When orthorhombic Mn4BrClI10 (space group No. 44) is calculated with vdW-DF2 (remark: doubtful: it includes the strain energy of another functional's geometry), the energy of mixing from Mn2ClI5 and Mn2BrI5 in the Amm2 structure is -0.206 meV/atom.